compound & space group & functional & result \\
\hline
Br6K3Pa & P2_1/c & r2SCAN+rVV10 & nearest-neighbour Pa–Br distance 2.93 angstrom; nearest-neighbour K–Br distance 3.16 angstrom \\
EuNi6S8 & R-3 & r2SCAN & nearest-neighbour Ni–S distance 2.20 angstrom; nearest-neighbour Eu–S distance 2.84 angstrom \\
CsO6SV & Pbcm & r2SCAN & nearest-neighbour S–O distance 1.44 angstrom; nearest-neighbour V–O distance 1.58 angstrom; nearest-neighbour Cs–O distance 3.08 angstrom \\
ScSnTa & P4/nmm & r2SCAN & Ta–Ta nearest-neighbor distance 2.89 angstrom; nearest-neighbour Ta–Sn distance 2.93 angstrom; nearest-neighbour Sc–Sn distance 2.94 angstrom \\
Au2Ca6N & P2_1/c & r2SCAN & nearest-neighbour Ca–N distance 2.39 angstrom; nearest-neighbour Ca–Au distance 2.98 angstrom \\
Br8CrCsSn2 & P-1 & r2SCAN+U+rVV10 & nearest-neighbour Cr–Br distance 2.51 angstrom; nearest-neighbour Sn–Br distance 2.74 angstrom; nearest-neighbour Cs–Br distance 3.56 angstrom \\
Na4ErY3Se8 & R-3m & r2SCAN+rVV10 & nearest-neighbour Er–Se distance 2.84 angstrom; nearest-neighbour Y–Se distance 2.86 angstrom; nearest-neighbour Na–Se distance 2.99 angstrom \\
Rb2ZnI4 (rubidium tetraiodozincate) & P2_1/m & r2SCAN+rVV10 & nearest-neighbour Zn–I distance 2.60 angstrom; nearest-neighbour Rb–I distance 3.60 angstrom \\
S6Sr3U & R-3c & r2SCAN+rVV10 & nearest-neighbour U–S distance 2.54 angstrom; nearest-neighbour Sr–S distance 3.03 angstrom \\
HfRh4Si2 & Pnma & r2SCAN & nearest-neighbour Rh–Si distance 2.31 angstrom; nearest-neighbour Hf–Rh distance 2.65 angstrom \\
BaGa2Mg & P2_1/m & r2SCAN & Ga–Ga nearest-neighbor distance 2.65 angstrom; nearest-neighbour Mg–Ga distance 2.75 angstrom; nearest-neighbour Ba–Ga distance 3.46 angstrom \\
TaNb2Pd & P4mm & r2SCAN & Nb–Nb nearest-neighbor distance 2.79 angstrom; nearest-neighbour Ta–Nb distance 2.81 angstrom; nearest-neighbour Ta–Pd distance 2.82 angstrom \\
ClLaO4Tc & C2/m & r2SCAN & nearest-neighbour Tc–O distance 1.72 angstrom; nearest-neighbour La–O distance 2.44 angstrom; nearest-neighbour La–Cl distance 2.86 angstrom \\
Cl6InK2Tl3 & C2/m & r2SCAN+rVV10 & nearest-neighbour K–Cl distance 3.08 angstrom; nearest-neighbour In–Cl distance 3.15 angstrom; nearest-neighbour Tl–Cl distance 3.15 angstrom \\
TaCo9Al2 & P4/mmm & r2SCAN & nearest-neighbour Co–Al distance 2.45 angstrom; Co–Co nearest-neighbor distance 2.45 angstrom; nearest-neighbour Ta–Co distance 2.54 angstrom \\
Na3TaS4 (sodium tetrathiotantalate) & Fdd2 & r2SCAN & nearest-neighbour Ta–S distance 2.26 angstrom; nearest-neighbour Na–S distance 2.81 angstrom \\
B3CsEuH12 & P2_12_12 & r2SCAN & nearest-neighbour B–H distance 1.21 angstrom; nearest-neighbour Eu–H distance 2.49 angstrom; nearest-neighbour Cs–H distance 3.02 angstrom \\
GaNi16Sr2 & R3m & r2SCAN & nearest-neighbour Ni–Ga distance 2.33 angstrom; Ni–Ni nearest-neighbor distance 2.37 angstrom; nearest-neighbour Sr–Ni distance 3.00 angstrom \\
Al16Mg6Pd7 & Fm-3m & r2SCAN & nearest-neighbour Pd–Al distance 2.53 angstrom; nearest-neighbour Mg–Al distance 2.99 angstrom \\
GaIrMnV & I-4m2 & r2SCAN & nearest-neighbour Mn–Ga distance 2.67 angstrom; nearest-neighbour V–Ir distance 2.67 angstrom; nearest-neighbour V–Mn distance 2.67 angstrom \\
Na(O2)2 & P4/mbm & r2SCAN & O–O nearest-neighbor distance 1.26 angstrom; nearest-neighbour Na–O distance 2.45 angstrom \\
C4H8CuF2N2O2 & P2_1/c & r2SCAN+rVV10 & nearest-neighbour H–O distance 0.99 angstrom; nearest-neighbour H–C distance 1.08 angstrom; nearest-neighbour N–C distance 1.33 angstrom; nearest-neighbour H–F distance 1.57 angstrom; nearest-neighbour Cu–F distance 1.95 angstrom \\
Al2Au7In & I4/mmm & r2SCAN & nearest-neighbour Au–Al distance 2.59 angstrom; Au–Au nearest-neighbor distance 2.89 angstrom; nearest-neighbour Au–In distance 2.94 angstrom \\
CaCs2F6Zn & P-3m1 & r2SCAN & nearest-neighbour Zn–F distance 2.04 angstrom; nearest-neighbour Ca–F distance 2.25 angstrom; nearest-neighbour Cs–F distance 3.08 angstrom \\
O24Ti7Zr5 & Pc & r2SCAN & nearest-neighbour Ti–O distance 1.83 angstrom; nearest-neighbour Zr–O distance 1.99 angstrom \\
Au4Ga4Sr & P4_2/nmc & r2SCAN & nearest-neighbour Au–Ga distance 2.59 angstrom; nearest-neighbour Sr–Au distance 3.35 angstrom \\
CoGa4Ir3Y2 & P-4m2 & r2SCAN & nearest-neighbour Co–Ga distance 2.42 angstrom; nearest-neighbour Ir–Ga distance 2.42 angstrom; nearest-neighbour Y–Ga distance 3.15 angstrom \\
C13H16N4O2 & P-1 & r2SCAN+rVV10 & nearest-neighbour H–N distance 1.01 angstrom; nearest-neighbour H–O distance 1.04 angstrom; nearest-neighbour C–H distance 1.08 angstrom; nearest-neighbour C–O distance 1.24 angstrom; nearest-neighbour C–N distance 1.34 angstrom; C–C nearest-neighbor distance 1.38 angstrom \\
Rb2Ce2TiSe6 & C2/m & r2SCAN+rVV10 & nearest-neighbour Ti–Se distance 2.61 angstrom; nearest-neighbour Ce–Se distance 2.95 angstrom; nearest-neighbour Rb–Se distance 3.39 angstrom \\
AsErPd & Pnma & r2SCAN & nearest-neighbour Pd–As distance 2.59 angstrom; nearest-neighbour Er–As distance 2.87 angstrom \\
C3H5ClN4O4 & P2_1/c & r2SCAN+rVV10 & nearest-neighbour H–N distance 1.02 angstrom; nearest-neighbour C–H distance 1.09 angstrom; nearest-neighbour O–N distance 1.21 angstrom; nearest-neighbour C–N distance 1.28 angstrom; C–C nearest-neighbor distance 1.52 angstrom; nearest-neighbour C–Cl distance 1.72 angstrom \\
Fr2TlInBr6 & Fm-3m & r2SCAN+rVV10 & nearest-neighbour In–Br distance 2.68 angstrom; nearest-neighbour Tl–Br distance 3.09 angstrom; nearest-neighbour Fr–Br distance 4.08 angstrom \\